Calculated properties

At the r²SCAN+rVV10 level, an adatom of Si on free-standing monolayer 2H-WS2 (remark: not checked against measurements) shows a formation energy when neutral (from diamond-structure Si) of 3.49 eV. According to ωB97M-V/SMD//B3LYP-D4, Ge-O bond cleavage in GeH3-OH by HCl in aqueous solution (3 further explicit waters, etchant at 1 mol/L, its parts already together, associative path) (remark: this method missed its lab check) has a gas-phase electronic contribution to the activation free energy at 25 °C of -10.9 kJ mol⁻¹, an implicit solvation contribution to the free energy barrier at 25 °C of -3.5 kJ mol⁻¹, a zero-point energy contribution to the Gibbs free energy of activation at 25 °C of -1.6 kJ mol⁻¹, a thermal enthalpy contribution to ΔG‡ at 25 °C of 2.1 kJ mol⁻¹ and an entropic component of the activation free energy (−TΔS, 25 °C) of 40.3 kJ mol⁻¹. At the ωB97M-V//ωB97X-D3(BJ) level, bond cleavage in isolated Sc(OH)2⁻ giving Sc(OH)⁻ + OH (remark: not checked against measurements) shows a dissociation energy at 0 K of 5.21 eV. According to transition-state theory on r²SCAN-D4//PBE0-D3(BJ), the gas-phase reaction Mo(iPrCp)2H2 + NH3 → Mo(iPrCp)H2(NH2) + iPrCpH (remark: not checked against measurements; the saddle lies below the separated products; the functionals disagree widely; the barrier from the reactants' complex may be much higher) has a log10 of the rate per molecule in s⁻¹ at a co-reactant partial pressure of 100 Pa and 200 °C of -16.8, a log10 of the rate per molecule in s⁻¹ at a co-reactant partial pressure of 100 Pa and 300 °C of -13.6 and a log10 of the rate per molecule in s⁻¹ at a co-reactant partial pressure of 100 Pa and 400 °C of -11.3. At the LDA level, polar o-HfO2 with 9.38% of the cations replaced by Pb and 4.69% of the O sites left vacant as compensation (stress-free, one quasi-random Hf29Pb3O61 cell, single domain, axis 1 the long one and 3 along the polarization as counted from fluorite) (remark: not checked against measurements) shows a stiffness matrix element C11 of 339 GPa, a stiffness matrix element C22 of 306 GPa, a stiffness matrix element C33 of 324 GPa, a stiffness matrix element C23 of 99 GPa, a stiffness matrix element C13 of 100 GPa and a stiffness matrix element C12 of 119 GPa. According to a mean-field microkinetic model on rev-vdW-DF2 (worse than guessing on published processes), thermal ALD of RhSi on Si-terminated MnP-type RhSi(011) (axes b < a < c) from Rh(acac)(CO)2, then Si2H6 (doses: 10 Pa for 2 s then 100 Pa for 10 s, with 5 s purges, acac: acetylacetonate) (remark: this model missed its lab check; growth from the precursor alone may be false; the precursor already loosens a ligand as it lands; the model has no sink for the precursor's carbon, so any that stays limits growth; self-limited growth, with solid SiO2 favoured; the cycles swing, perhaps falsely, and their mean is taken) has a net number of Rh atoms deposited per unit area per cycle at 400 °C of 0.82 atoms/nm² and a net number of Si atoms deposited per unit area per cycle at 400 °C of 1.1 atoms/nm². According to PBEsol on HSE06 geometries, interstitial O in HfZrO4 (Pc) (polar orthorhombic phase, Hf and Zr in alternate (001) planes, charge -1, spin 1/2, about C1 symmetry, nucleus: O with 1 Zr at 2.05 Å and 2 Hf at 2.05 to 2.19 Å, 2.37 Å from the atom with the most spin) (remark: this charge is never the stable one) has an isotropic hyperfine parameter a for ¹⁷O of -3.50 MHz, a ¹⁷O dipolar hyperfine coupling T (A∥ = a_iso + 2T) of -4.02 MHz, a ¹⁷O nuclear quadrupole coupling e²Qq/h of 0.91 MHz and a ∫(ρ↑ − ρ↓) dV over the atom's Voronoi cell of 0.024 electrons. According to RPBE on rescaled r²SCAN geometries, a free-standing (001) nanofilm (thickness 1.49 nm) of orthorhombic TiSi2 (No. 70) (with a the shortest axis and c the longest, 7 atomic layers) (remark: this method missed its lab check on elements' work functions) has a work function of 3.54 eV.